Simulation summary

ZnAuSc₃ (space group Cmcm); DFT (r2SCAN); interstitial electron count per f.u. 0.24
Sc₃PN (space group Cmcm); DFT (r2SCAN); interstitial electron count per f.u. 0.20
CoMg₁₃ (space group C2/m); DFT (r2SCAN); interstitial electron count per f.u. 1.21
Fr₆Br₃Cl₂ (space group C2/m); r²SCAN+rVV10; interstitial electron count per f.u. 0.28